According to vdW-DF2, a neutral N-on-As antisite in Al4NP2As [Cm] (32-atom cell, from the pure elements) (remark: doubtful: it includes the strain energy of another functional's geometry) has a defect formation energy of -1.13 eV. According to LDA, Pt_Cu× in PtCuAl₂ [Fm-3m] (32 atoms per supercell, pure elements as reference) (remark: doubtful: it includes the strain energy of another functional's geometry) has a defect formation energy of -1.30 eV. According to HSE06, Clᵢ× in Na₂H₄AlO₄Cl [P4/nmm] (48 atoms per supercell, pure elements as reference) (remark: doubtful: it includes the strain energy of another functional's geometry) has a defect formation energy of 2.37 eV. According to PBEsol, V_Al× (8-fold site) in Rh₄CuAl₃ [R-3m] (32 atoms per supercell, pure elements as reference) (remark: doubtful: two programs disagree under PBEsol) has a defect formation energy of 4.03 eV. According to r²SCAN, Sc_Ga× (site 2 of 2) in Sc₃Ga₃Al₂N₈ [P-4] (32 atoms per supercell, pure elements as reference) has a defect formation energy of -2.10 eV. At the SevenNet-0 (machine-learned potential) level, V_Pd× (site 3 of 5) in NbFePd₁₄ [P4/mmm] (32 atoms per supercell, pure elements as reference) shows a defect formation energy of 1.01 eV. At the r²SCAN level, a neutral O interstitial in Pd2CuAl3 [P-3m1] (36-atom cell, from the pure elements) (remark: doubtful: it includes the strain energy of another functional's geometry) shows a defect formation energy of -1.46 eV. According to r²SCAN, V_As× in YNi₄As₂ [P4₂/mnm] (28 atoms per supercell, pure elements as reference) has a defect formation energy of 2.98 eV. According to HSE06, a neutral Si vacancy (next to 4 Ir) in Ir3Si7 [Im-3m] (40-atom cell, Ir-rich) (remark: doubtful: it includes the strain energy of another functional's geometry) has a defect formation energy of 0.81 eV. According to PBEsol, V_Fe× (14-fold site) in FeCoAl [P3m1] (36 atoms per supercell, pure elements as reference) has a defect formation energy of 1.03 eV. At the PBEsol level, Ag_Sn× (6-fold site) in AgTlSn₂Cl₆ [P1] (30 atoms per supercell, pure elements as reference) shows a defect formation energy of 1.96 eV. At the r²SCAN level, a neutral Sc-on-Zr antisite in Sc2ZrZn [P4/mmm] (32-atom cell, from the pure elements) shows a defect formation energy of 0.10 eV. According to MACE-MPA-0 (machine-learned potential), Fe_Co× (site 3 of 3) in Fe₁₃Co₃ [P4/mmm] (32-atom supercell, Fe-rich conditions) has a defect formation energy of 0.04 eV. At the r²SCAN level, V_Si× (next to 4 Nb, 5 Si and 1 W) in Nb₂WMoSi₈ [Cmm2] (36 atoms per supercell, pure elements as reference) shows a defect formation energy of 2.98 eV. At the PET-OMAD-S (machine-learned potential) level, V_Ge× (next to 3 Ge and 6 Sc) in Sc₃Ge₄ [Cmcm] (42-atom supercell, Sc-rich conditions) shows a defect formation energy of 0.11 eV. At the r²SCAN level, Cu_Si× (next to 4 Cu and 4 Zr) in ZrNbCu₂Si₄ [P4mm] (32 atoms per supercell, pure elements as reference) shows a defect formation energy of 1.88 eV. At the PET-OMat-S (machine-learned potential) level, a neutral U vacancy in U2N2S [P-3m1] (30-atom cell, from the pure elements) shows a defect formation energy of 3.98 eV. According to r²SCAN+rVV10, V_Pt× in MnFe₂Pt₂Ni₅ [C2/m] (30 atoms per supercell, pure elements as reference) (remark: doubtful: it includes the strain energy of another functional's geometry) has a defect formation energy of 2.23 eV. At the HSE06 level, V_In× (11-fold site) in Co₂In₃ [P-3m1] (30-atom supercell, In-rich conditions) (remark: doubtful: it includes the strain energy of another functional's geometry) shows a defect formation energy of -1.17 eV. At the r²SCAN level, V_Al× (next to 3 Al, 12 Co and 1 Nb) in NbMoCo₈Al₂ [P3m1] (36 atoms per supercell, pure elements as reference) shows a defect formation energy of 2.69 eV. At the r²SCAN level, a neutral Y vacancy (site 1 of 2) in Y3AgGa12 [P4/mmm] (32-atom cell, from the pure elements) shows a defect formation energy of 3.21 eV. At the HSE06 level, a neutral Ir-on-Ti antisite (next to 5 Ir and 7 Ti) in Ti4Ir3 [P63/m] (28-atom cell, Ti-rich) (remark: doubtful: it includes the strain energy of another functional's geometry) shows a defect formation energy of 1.79 eV. At the r²SCAN level, V_Mg× in LiMgBN₂ [I-4m2] (45 atoms per supercell, pure elements as reference) shows a defect formation energy of 7.01 eV. At the LDA level, a neutral Ga interstitial in Ba2AgGa4Ge3 [P-4m2] (30-atom cell, from the pure elements) (remark: doubtful: it includes the strain energy of another functional's geometry) shows a defect formation energy of 0.99 eV.